compound	space group	case	method	remark	result
TaN	P-62m	Mg on Ta's site, the lowest of the inequivalent sites	DFT-r2SCAN	-	partial charge on magnesium from Bader analysis 1.73 e; atomic magnetic moment of magnesium 0 μ_B; Ω_rel -1.1 Å^3; minimum Mg-N distance 2.19 Å
V2N	P-31m	Mg migration by the interstitial mechanism	DFT-r2SCAN	-	Bader atomic charge of magnesium in the transition-state configuration 1.47 e; transition-state magnesium magnetic moment 0 μ_B; defect relaxation volume in the saddle-point configuration 13.9 Å^3; d_min(Mg-N) at the TS 2.10 Å; d_min(Mg-V) at the TS 2.17 Å
ZrB2	P6/mmm	Mg replacing Zr	DFT-r2SCAN	-	partial charge on magnesium from Bader analysis 1.69 e; atomic magnetic moment of magnesium 0 μ_B; Ω_rel -1.8 Å^3; minimum Mg-B distance 2.53 Å; minimum Mg-Zr distance 3.15 Å
Ge(100)-(2×1), with one H on each dimer atom	-	Mg atom (in C5H5Mg; bonded to 5 C, and to Ge of the surface) of the adsorbed product of the step Ge-H* + MgCp2 → Ge-Mg(C5H5)* + CpH, coverage 0.78 per nm²	r²SCAN on r²SCAN+rVV10 geometries	the product may have lower forms	ground-state QTAIM charge of Mg 1.52 e; final-state partial charge on Mg from Bader analysis, including the charge of the core hole 1.39 e; ΔN_Bader of the adsorbate (core-hole state minus ground state, overestimates charge transfer) 0.80